Calculated properties

Calculations on the Nb-Mo-Pt compound Nb2MoPt [Fm-3m, No. 225] with SevenNet-l3i5 (machine-learned potential) yield a G_Hill of 28.43 GPa, a Young's modulus (Voigt–Reuss–Hill average) of 81.70 GPa, a second-order elastic constant C11 of 225.9 GPa, a second-order elastic constant C12 of 209.5 GPa, a second-order elastic constant C44 of 60.84 GPa and a ν_VRH of 0.437.
With MACE-MPA-0 (machine-learned potential), we obtain for the barium gold arsenide Ba2AuAs [R3m, No. 160] a G_Hill of 9.74 GPa, a Young's modulus (Voigt–Reuss–Hill average) of 25.63 GPa, a second-order elastic constant C11 of 39.69 GPa, a second-order elastic constant C12 of 19.52 GPa, a second-order elastic constant C13 of 13.81 GPa and a second-order elastic constant C33 of 35.57 GPa.
With PET-MAD-S 1.6 (machine-learned potential), we obtain for the lithium lanthanum telluride LiLaTe2 [R-3m, No. 166] a G_Hill of 16.42 GPa, a Young's modulus (Voigt–Reuss–Hill average) of 42.02 GPa, a second-order elastic constant C11 of 60.36 GPa, a second-order elastic constant C12 of 21.21 GPa, a second-order elastic constant C13 of 15.49 GPa and a second-order elastic constant C33 of 61.08 GPa.
Calculations on the yttrium cobalt iridium germanide YCoIrGe2 [I-4m2, No. 119] with PET-OMat-S (machine-learned potential) yield a G_Hill of 68.02 GPa, a Young's modulus (Voigt–Reuss–Hill average) of 174.6 GPa, a second-order elastic constant C11 of 212.5 GPa, a second-order elastic constant C12 of 92.99 GPa, a second-order elastic constant C13 of 93.12 GPa and a second-order elastic constant C33 of 228.0 GPa.